Computed values

The (B_Si + Ge_Si) complex in α-quartz SiO₂ in P3₂21, no. 154 (spin state with total moment 1 μB for defect charge -2 and 0 μB for defect charge -3, metastable form of the defect at charge -2) was studied in DFT-HSE06 (remark: it has rearranged away from the named sites; one charge is never the lowest (negative U); the pair isn't bound at some charges; an unsure charge correction; such barriers missed their lab check, and real ones can be far lower), where its classical barrier for electron capture at charge state -2 (configuration-coordinate diagram) equals 0.18 eV and its Marcus electron-capture barrier, q = -2 equals 0.24 eV.

Within DFT-PBEsol, a kink in the [1-10]-oriented step on the (110) surface of Ir in Fm-3m, no. 225 (unreconstructed kinked (15 17 -3) surface with 10.2 Å terraces and a kink every 8.1 Å, mean over Ir sites with CN = 7 (r_cut = 3.25 Å)) is found to have an outward relaxation perpendicular to the vicinal surface relative to the bulk-terminated position of -0.14 angstrom, a mean bond-length relaxation (d − d_bulk)/d_bulk of -2.4 % and an εd − EF (occupied states only) of -2.95 eV.

The (C_N + Si_N) complex in beta-Si₃N₄ in P6₃/m, no. 176 (charge +1, spin 1/2, on the N site with 3 Si at a mean 1.73 Å and the N site with 3 Si at a mean 1.73 Å, about C1 symmetry, nucleus: Si with 3 N at 1.69 to 1.70 Å and 1 Si at 2.32 Å, 2.32 Å from the atom with the most spin) was studied in DFT-HSE06 (remark: this charge is never the stable one; the isotropic part lacks core polarization), where its weakest principal silicon-29 hyperfine coupling equals -74.1 MHz, its middle principal silicon-29 HFC value by magnitude equals -75.5 MHz and its ²⁹Si A-tensor eigenvalue of greatest magnitude equals -143 MHz.

Within r2SCAN+rVV10, a shorted capacitor of wurtzite Al0.67Sc0.33N (0001) between Ti-ended TiN(111) electrodes (8 cation planes thick, ordered alloy with zigzag chains of the rarer cation, rock-salt TiN strained to fit the film, abrupt single-domain model, with 1/3 N removed and 1/3 O added for each outermost cation at its top interface, polarized toward the top interface, planes counted from the interface that the polarization points away from) (remark: not checked against measurements; the electrode is strained by up to 5.6%) is found to have a layer-projected DOS at the Fermi energy, cation layer 7 of 0.0025 per eV per cation and a layer-projected DOS at the Fermi energy, cation layer 8 of 0.018 per eV per cation.

Sn_Mg in MgO (overall spin moment 0 μB when the defect charge is +2, 1 μB when it is +1) was studied in DD-r2SCAN (remark: one charge is never the lowest (negative U)), where its (+1/+2) defect level above the top of the valence band equals 6.01 eV and its (+1/+2) defect level below the bottom of the conduction band equals 2.61 eV.

Within r2SCAN-D4//ωB97X-D3(BJ), the gas-phase oxidative addition of H₂O to MoBr₄ to form MoH(OH)Br₄ (remark: the same calculation in ωB97M-V missed its lab check on transition metals' reaction enthalpies; a species has a lower, rearranged form; the path may end in a higher isomer of the product) is found to have a heat of reaction ΔH at 298 K of 71.3 kJ/mol.

Lu on Hf's site in monoclinic HfO2 in P21/c (charge 0, spin 1/2, about C1 symmetry, nucleus: O with 3 Hf at 2.04 to 2.16 Å, 2.71 Å from the atom with the most spin) was studied in DFT-HSE06 (remark: a lower, rearranged state exists), where its p-orbital spin population in the atom's PAW sphere equals 0.064 electrons.

Within r2SCAN ΔSCF on r2SCAN+rVV10 geometries, a C atom (bonded to 3 H and Si; one of 2 alike) of intact adsorbed SiMe2Cl2 on bare Rh(111) (coverage 1.01 per nm²) (remark: not checked against measurements; at best metastable, as a reacted form is lower; the hole is probably overscreened in this small cell) is found to have a core-level C 1s binding-energy shift (relative to C bonded to 3 H and Si in gaseous SiMe2Cl2, after adding the adsorbate-free surface's work function) of -0.78 eV and a final-state (screening) part of the C 1s shift (relative to C bonded to 3 H and Si in gaseous SiMe2Cl2, after adding the adsorbate-free surface's work function) of -2.04 eV.

Within PW6B95-D3(BJ)//ωB97X-D3(BJ), an intermediate of the gas-phase ligand exchange CrO2Cl2 + AlH(CH3)2 → CrH(O)2Cl + Al(CH3)2Cl (singlet, with both the old and the new bonds) (remark: not checked against measurements) is found to have an enthalpy minus the summed enthalpies of the isolated reactants, all at 298 K of -104.9 kJ/mol.

Within rev-vdW-DF2, the ring species C(CH₃)(SiCl₃)CHCHCHCH adsorbed on HfSi(210) with Si as the outermost layer (b axis shortest, a axis longest) is found to have a ΔZPE of adsorption of -0.04 eV, a total net Bader charge summed over the adsorbate atoms of -1.14 e, a ΔΦ (after minus before adsorption) at one adsorbate per 2.14 nm² of 0.01 eV and a highest harmonic vibrational frequency of the adsorbate of 3110 cm⁻¹.

Within spin-polarized r2SCAN+rVV10 on geometries relaxed without spin, (001)-oriented tetragonal P4mm PbTiO₃ sandwiched between SrO-terminated SrRuO₃(001) (bottom) and Pd(001) (top), with the electrodes shorted (17 cation planes thick, ending in TiO2, cubic perovskite SrRuO3 and fcc Pd strained to fit the film, abrupt single-domain model, at the top electrode) (remark: the same calculation in r2SCAN+rVV10 missed its lab check; sensitive to spin; a band edge is near the Fermi level in r2SCAN+rVV10, so carriers may spill into the film; carriers spilled into the film in r2SCAN+rVV10, so barriers and fields reflect a pinned band edge, not the interface; includes any change in the interface's bonding) is found to have a ferroelectric modulation of the electron barrier height (polarisation away from minus towards the electrode) of 1.02 eV.

Within r2SCAN with HSE06 band edges, C_Zn in ordered ZnSe₀.₂₅S₀.₇₅ in P-43m, no. 215 (ordered compound, μi set to the pure elements) (remark: not checked against measurements) is found to have an E_form (EF at midgap) of 6.59 eV and an energetically most favorable charge state, Fermi level halfway between VBM and CBM of 1 e.